Computed values

crystal  space group  case  theory  remark  result
Cu12WZn2  C2/m  -  r²SCAN  -  magnetic moment per atom 0.08 μB/atom
AlIn2Sb3  Pmmn  V_In⁰ (site 2 of 2), pure-element reservoirs, 24-atom supercell  GGA-PBEsol  -  formation enthalpy 0.79 eV
Pb5SnSe6  Amm2  sheet, 2 layers  rev-vdW-DF2  doubtful  conduction band minimum below the vacuum level 3.48 eV
FeTa2K3O9  P-3m1  Fe_Ta⁰, 30-site supercell  PBEsol+DMFT  -  highest long-lived on-site d-electron moment in the paramagnetic (PM) phase 3.252 μ_B; max. instantaneous d moment 3.474 μ_B